Crystal  Space group  Case  Method  Remark  Result
Zr5C4N  Immm  neutral Zr vacancy (site 3 of 3), 30-atom cell, from the pure elements  r2SCAN+SOC  doubtful: it includes the strain energy of another functional's geometry  formation energy E_f 7.80 eV
FeGa3  P42/mnm  Te_{Ga} (3-fold site), 1 in 24  DFT-PBEsol  doubtful: the moment doesn't fit the electron count, so bands are partly filled on this k-mesh  total magnetization of the cell 0.860 Bohr magnetons; largest on-site spin moment 0.341 Bohr magnetons
Ag2Al(100) surface  P4/nmm  5.7 Å film  DFT-HSE06  -  computed band-gap energy 0.00 eV
BaP3  C2/m  Sb_{P} (3-fold site), 1 in 24  DFT-HSE06  -  computed largest eigenvalue gap in the neighborhood of the Fermi level 1.151 eV; computed energy of the lowest unoccupied state relative to the highest occupied state 1.151 eV
Sc4In3AlN8  R3m  -  DFT-HSE06  -  computed largest eigenvalue gap in the neighborhood of the Fermi level 2.178 eV; computed energy of the lowest unoccupied state relative to the highest occupied state 2.178 eV
Mg2ZrO4  I41/amd  Au_{Mg}, 1 in 8  DFT (LDA)  doubtful: it includes the strain energy of another functional's geometry  substitution energy E_sub 7.70 eV
ScNbSi(100) surface  P4/nmm  9.6 Å film  DFT-PBEsol  -  computed band-gap energy 0.00 eV
Ti2MnS6  C2/m  -  rVV10  -  magnetic moment per atom 0.33 μ_B/atom
Nb2VSi2(101) surface  P4/mbm  12.4 Å film  rev-vdW-DF2  -  E_vac − EF 4.21 eV
GaAl4As5  I-4m2  -  DFT-PBEsol  -  frequency of the lowest Γ-point optical mode (negative values denote imaginary frequencies) 64.14 1/cm
ZnCdO4  P21/c  -  WC  -  mean atomic volume 11.0 Å^3/atom
Au3TaSe4  P-43m  Zr substituting for Ta, 1 in 4  DFT-PBEsol  -  substitution energy E_sub -1.03 eV
MgZr4Cu(110) surface  P4/mmm  8.8 Å film  DFT-PBEsol  -  surface energy γ 1.71 J/m2
Rh3CuAl4  Pmmm  -  DFT (LDA)  -  mean density of states in a window of roughly ±0.4 eV centred on EF 0.363 states/eV per atom
Rb2GeClBr3  Immm  -  GW (G₀W₀@r2SCAN)  -  computed band-gap energy 2.24 eV
CaBi2F8  I4/mmm  -  DFT-PBEsol  -  bulk modulus K 65 GPa
hexagonal Sb2Te  -  Se_{Te} (6-fold site), 1 in 12  HSE06+D3(BJ)  doubtful: it includes the strain energy of another functional's geometry  substitution energy E_sub -0.18 eV
MgPt5As  P4/mmm  Cd_{Mg}, 1 in 4  AM05  -  mean density of states in a window of roughly ±0.4 eV centred on EF 0.460 states/eV per atom
Ti5MoRu4  P4/mmm  -  MACE-MPA-0 (machine-learned potential)  -  bulk modulus K 209 GPa
Y6Si2SbTe3  P-1  neutral V_{Te} (site 2 of 2), 36-atom cell  DFT (LDA)  -  mean density of states in a window of roughly ±0.4 eV centred on EF 0.335 states/eV per atom
Mn3Ga2Al  Cmmm  (100) surface, 7.6 Å film  WC  -  magnetic moment per atom 1.48 μ_B/atom
Cs2Cu6S2TeSe  Cm  -  PET-OMAD-S (machine-learned potential)  -  mean atomic volume 28.4 Å^3/atom
monoclinic wolframite-type CuWO4(010) surface  -  11.0 Å film  DFT-PBEsol  not the ground state  largest on-site spin moment 0.638 Bohr magnetons
InSbTe2(10-10) surface  R-3m  3.8 Å film  DFT-PBEsol  -  average distance from each atom to its closest neighbor 2.965 angstrom; z_max − z_min of the slab's atomic positions 4.144 angstrom; minimum interatomic distance 2.827 angstrom
TaRh4Al5(110) surface  P4/mmm  6.2 Å film  SG4  doubtful: it includes the strain energy of another functional's geometry  surface energy γ 2.28 J/m2
SrZn2GaPb  Fmm2  -  MS-PBEl  -  mean density of states in a window of roughly ±0.4 eV centred on EF 0.266 states/eV per atom
Sc2Sn3Bi  I41/amd  Sb_{Sn} (next to 2 Bi, 6 Sc and 4 Sn), 1 in 12  DFT-HSE06  -  mean density of states in a window of roughly ±0.4 eV centred on EF 0.379 states/eV per atom
ZnTiNb2O8  P2  In_{Zn}, 1 in 4  vdW-DF-C09  -  computed largest eigenvalue gap in the neighborhood of the Fermi level 2.670 eV; computed energy of the lowest unoccupied state relative to the highest occupied state 0.000 eV
TiRu3RhAl3  P4mm  -  DFT-r2SCAN  -  mean atomic volume 13.6 Å^3/atom
V4ZnAlC2  P-6m2  (11-20) surface, 5.8 Å film  DFT (LDA)  doubtful: it includes the strain energy of another functional's geometry  surface energy γ 3.35 J/m2
TaPd6Te  P4/mmm  -  HISS  -  mean density of states in a window of roughly ±0.4 eV centred on EF 0.327 states/eV per atom
Mo2CrIr5  Amm2  neutral C_{i}, 32-atom cell, from the pure elements  r2SCAN+rVV10  doubtful: it includes the strain energy of another functional's geometry  formation energy E_f 1.56 eV